formula & symmetry & system & theory & energy relative to the unstrained cell [meV/atom] & mean in-plane stress, positive in tension [GPa] \\
\hline
InGa3O6 & R3 & +3% biaxial strain in the (0001) plane, other dimensions held & CHGNet 0.3.0 (machine-learned potential) & 23.84 & 11.22 \\
orthorhombic magnesium tin tantalum oxide MgSnTa$_2$O$_8$ & Amm2 & (010) plane strained biaxially by +1% & AM05 & 1.229 & 1.544 \\
orthorhombic hafnium tungsten oxide HfWO$_5$ & Pmm2 & (001) plane strained biaxially by +2% & MACE-MPA-0 (machine-learned potential) & 14.76 & 7.777 \\
In4AlP2Sb3 & R3m & +2.25% biaxial strain in the (0001) plane, other dimensions held & LDA & 11.20 & 2.611 \\